1. BaZn2Pb3S6 (space group C2/m, monoclinic): DFT (r2SCAN) (remark: doubtful) mean electronic relative permittivity 8.238, long-wavelength refractive index (mean over directions) 2.870
2. Th3S3H3IBr2 (space group Cm, monoclinic): r2SCAN+D3(BJ) (remark: doubtful) hole mass (harmonic mean over directions) 1.125 m_e